Calculations on Y3ScO6 (space group R-3) with r²SCAN yield a modulus of rigidity (G) of 68 GPa and a modulus of elasticity of 179 GPa.
With r²SCAN, we obtain for anti-K2NiF4-type Sr4Sb2O a modulus of rigidity (G) of 31 GPa and a modulus of elasticity of 75 GPa.
Calculations on cubic Bi (space group Im-3m) with r²SCAN yield a modulus of rigidity (G) of 16 GPa and a modulus of elasticity of 44 GPa. Measurements on Bi (R-3m) find a shear modulus of 12 GPa (cast) and a Young's modulus of 32 GPa (in tension).
Calculations on arcanite (K2SO4) with r²SCAN yield a modulus of rigidity (G) of 19 GPa and a modulus of elasticity of 47 GPa. As measured, it has a shear modulus of 17.4 GPa and a Young's modulus of 44.1 GPa.